Simulation summary

rhombohedral Si3C (R3m, no. 160), (11-20)-oriented surface, 3.4 Å film / GGA-PBE / surface formation energy: 0.7 J m⁻²
cubic Na3AsS4 (I-43m, no. 217), (001)-oriented surface, 7.0 Å film / GGA-PBEsol / EA: 4.1 eV